Calculated properties

With PBEsol, we obtain for the (0 0 1) surface plane of monoclinic Cu3Al2 in C2/m (4.2 Å film) a mean distance to the nearest neighbour of 2.449 Å, a distance between the film's outermost nuclei of 2.797 Å and a shortest distance between two atoms of 2.445 Å.